Crystal & Method & Remark & Valence offset (film less substrate) [eV] & Conduction offset (film less substrate) [eV] & lab value \\
\hline
P41212 TeO2(110) on P-3m1 Tm2O2S(0001) & r²SCAN+rVV10 with HSE06 band edges & 4f levels left out & -0.70 & -0.71 & - \\
P-4m2 InGaAs2(112) [zincblende (110)] on P-4m2 AlGaAs2(112) [zincblende (110)], fit 2 & r²SCAN+rVV10 with HSE06 band edges & not checked against measurements & 0.41 & -0.78 & - \\
InGaP$_2$(100) [zincblende (110)] grown on Ga$_2$AsP(100) [zincblende (110)] & DFT-HSE06 & not checked against measurements & -0.15 & -0.12 & - \\
AlP(110) grown on BaSiN$_2$(010) & r²SCAN+rVV10 with HSE06 band edges & - & -1.35 & -3.22 & - \\
ZnSiAs$_2$(100) grown on Si$_3$Ge(110) [diamond structure (100)], coincidence cell 3 & r²SCAN+rVV10 & not checked against measurements & 0.06 & 0.93 & - \\
I-42d AgGaS2(101) on C2/c Li3TaO4(001) & r²SCAN+rVV10 with HSE06 band edges & - & 2.74 & -1.14 & - \\
Fd-3m Si(111) on Cmcm BaPdS2(010) & r²SCAN+rVV10 with HSE06 band edges & - & 0.59 & 0.51 & - \\
GaP(111)B grown on AlP(111)A, coincidence cell 3 & r²SCAN+rVV10 & not checked against measurements & 0.61 & 0.51 & the interface of AlP with GaP (zincblende): valence band offset = 0.55 eV (GaP's edge is the higher) \\
Fd-3m La2Zr2O7(110) on Pm-3m PbTiO3(110) & r²SCAN+rVV10 with HSE06 band edges & - & -0.77 & 2.07 & - \\
OsP$_2$(001) grown on TiO$_2$(101) (I4$_1$/amd) & r²SCAN+rVV10 with HSE06 band edges & - & 2.95 & 0.73 & - \\
RuSi(110) grown on Si(110) & r²SCAN+rVV10 with HSE06 band edges & - & 0.33 & -0.09 & - \\
AlSb(110) grown on CdSnAs$_2$(110), coincidence cell 4 & r²SCAN+rVV10 & this method missed its lab check & 0.25 & 1.51 & - \\
ScAlN$_2$(110) [wurtzite (10-10)] grown on Sc$_2$O$_3$(110) & r²SCAN+rVV10 with HSE06 band edges & - & 1.65 & 0.17 & - \\
CsICl$_2$(01$\bar{1}$2) grown on AgScO$_2$(0001) & r²SCAN+rVV10 with HSE06 band edges & - & -0.69 & -1.01 & - \\
ZnSiN$_2$(100) grown on HfS$_2$(0001) & r²SCAN+rVV10 with HSE06 band edges & - & -0.31 & 2.72 & - \\
RbF(100) grown on KNdS$_2$(10$\bar{1}$4) & r²SCAN+rVV10 with HSE06 band edges & 4f levels left out & -4.13 & 0.53 & - \\